DFT results

When tetragonal YMn4Sn2 (space group P42/mnm, #136) is calculated with DFT-r2SCAN, the cell volume per atom is 20.0 Å³ per atom.
When monoclinic SrBiSb (space group P21/m, #11) is calculated with DFT-r2SCAN, the cell volume per atom is 33.5 Å³ per atom.
We ran r2SCAN+D4 on AlOCl (space group Pca21) and found that its exfoliation energy (E_exf) is 9.0 meV Å⁻², its depth of the highest occupied state below the vacuum level in an isolated layer is 8.48 eV, its isolated-layer net areal moment density m/A is 0 μB per nm², its calculated smallest direct bandgap minus fundamental bandgap of an isolated layer is 0.00 eV and its calculated band gap increase from bulk to freestanding monolayer is 0.26 eV.
When monoclinic Cu(OCN)2 (space group C2/m, #12) is calculated with r2SCAN+rVV10 (remark: the magnetic order is undecided), the total magnetic moment per atom is 0.14 μB per atom.
We ran DFT-HSE06 on rhombohedral CaCdS2 (space group R-3m, #166) and found that its calculated E_gap is 3.45 eV.
When monoclinic Rb3YO3 (space group C2/m, #12) is calculated with an optimally tuned hybrid (PBE-based), the tuned amount of Fock exchange in the short range is 25.8 % and the spread of the WF selected for tuning is 1.41 Å².
When monoclinic CoMnO(AsO4) (space group C2/c, #15) is calculated with DFT-r2SCAN, the cell volume per atom is 11.8 Å³ per atom.
When monoclinic CdNiF5 (space group C2/c, #15) is calculated with r2SCAN+U, the ρ_calc is 4.77 g/cm3 and the decomposition energy (negative if stable) is 13 meV per atom.
When orthorhombic NaPH2 (space group Fddd, #70) is calculated with DFT-r2SCAN, the K_0 is 5 GPa.
When VO2 (P21/c) is measured, the refractive index is 2.59. We ran r2SCAN+U with independent particles and HSE06's gap, at long wavelengths on VO2 (space group P-62c) (gap: HSE06, wavelength: 589, thickness: 500) and found that its independent-particle refractive index in the long-wavelength limit is 1.93 and its static birefringence Δn (IPA) is 0.087.
We ran DFT-r2SCAN on GdPtAs (space group P63mc) and found that its ρ_calc is 11.45 g/cm3, its decomposition energy (negative if stable) is 11 meV per atom, its atomization energy per atom is 5.54 eV per atom and its density of states at the Fermi energy is 0.23 per eV per atom.
We ran r2SCAN+U on monoclinic Li2Ni2TeO6 (space group C2, #5) and found that its E_f is -1.59 eV per atom.